formula  system  functional  remark  core-level C 1s binding energy (from the vacuum level of the adsorbate-free surface, calibrated to one measured line) [eV]
OH-terminated amorphous SiO2 (4.1 OH nm⁻²)  C atom (in a molecule with no bond to the surface; bonded to 3 H and C) of intact adsorbed butanal, adsorbate coverage of 0.69 per nm²  HSE06 ΔSCF on r²SCAN+rVV10 geometries  its lab check passed, but had no case like this; one small patch, and a learned potential made the glass; the surface is metastable, as it has a lower form; at best metastable, as a reacted form is lower  289.92